First-principles data

Within r2SCAN+rVV10, averaged at 300 K, I2NbS2 [P-1] is found to have an average effective mass of holes of 2.16 m_0.
Within r2SCAN+rVV10, Pb7Se2Ta [P3m1] (wavelength: 633, thickness: 10) is found to have a minimum plasma energy over polarizations of 3.80 eV.
Within DFT-r2SCAN, the (001) face of Cl2OPd2 [I4_1/amd] (remark: may be polar) is found to have a γ_surf of 0.73 J/m².
Within phonons alone in PBEsol, at 300 K, with spin-orbit coupling, Hf2IrTc [Fm-3m] is found to have a ρ_ph(300 K) with SOC of 8.49 uOhm cm and a conduction-electron mean free path at 300 K with spin-orbit effects included of 46.5 nm.